DFT results

r2SCAN with spin–orbit coupling predicts that C8H6N4O2 [P2_1/c, No. 14] has a valence-band spin splitting of 0.00 meV, a spin-splitting coefficient αVB of 0.00 eV Å, a SOC-induced conduction-band spin splitting of 0.00 meV and a conduction-band spin-splitting constant α of 0.00 eV Å.
r2SCAN predicts that CsRbNpF6 [P-31c] has a me* (DOS) of 29 m0, an electron effective density of states (Nc) at 300 K of 4e+21 cm^-3, an E(next same-spin CB) − E(lowest CB) of 0.00 eV, a valence band DOS mass of 31 m0, a NV (300 K) of 4.3e+21 cm^-3 and an energy separation to the next valence band of the same spin of 0.00 eV.
r2SCAN predicts that AgCu5Sc6 [Cmmm, No. 65] has a stiffness coefficient c11 of 152 GPa, a stiffness coefficient c12 of 56.1 GPa, a stiffness coefficient c13 of 75.7 GPa, a stiffness coefficient c22 of 154 GPa, a stiffness coefficient c23 of 74.5 GPa and a stiffness coefficient c33 of 133 GPa.
r2SCAN+rVV10 predicts that AgPd2Te6 [C2/m, No. 12] has an intensity reflection coefficient at 450 nm of 56 %, an intensity reflection coefficient at 550 nm of 56 %, an intensity reflection coefficient at 633 nm of 56 % and an intensity reflection coefficient at 650 nm of 56 %.
r2SCAN predicts that HfTiPd [P4/mmm] has a hyperbolic bandwidth of 0.00 eV and an avg. Im ε_inter for λ from 800 to 2500 nm of 35.
r2SCAN+U predicts that Ba3Cu3O12Sc4 [I4/mcm, No. 140] has a Bader partial charge averaged over Ba sites of 1.56 e, a Bader partial charge averaged over Cu sites of 1.02 e, a Bader partial charge averaged over Sc sites of 2.08 e and a Bader partial charge averaged over O sites of -1.34 e.
r2SCAN shifted to the HSE06 gap gives Ra2BiCmO6 [C2/m, No. 12] a calculated E_onset − Eg of 0.49 eV, an absorption threshold for vertical transitions at α = 10 μm⁻¹ of 2.85 eV, a direct optical absorption coefficient α at λ = 589 nm of 0.00 per μm and a η_max of an ideal 0.5 μm thick solar cell (direct transitions only) of 10.0 %.
r2SCAN+rVV10 predicts that CeI6Sc2 [C2/m, No. 12] has a b-axis hole mass mh,b of 3.6 m0, a hole effective mass at 19° from the c axis of 15 m0 and a valence-band hole effective mass at an angle of 19° to the reciprocal axis a* of 30 m0.